First-principles data

[DFT (PBEsol)] Gd-doped wurtzite GaN with Gd on 33.3% of cation sites, ε = +2% (biaxial), (0001) film, Ga32Gd16N48 SQS supercell, collective wurtzite-to-wurtzite inversion via the layered-hexagonal geometry: P_s along c (ΔP/2) = 97.3 μC cm⁻²
[DFT (PBEsol)] orthorhombic Pca2₁ Hf0.5Zr0.5O2, (101) thin film, in-plane biaxial strain -3%, one Hf16Zr16O64 quasirandom supercell, homogeneous ferroelectric switching with the path passing through the tetragonal polymorph (remark: not checked against measurements): P_s along c (ΔP/2) = 60.6 μC cm⁻²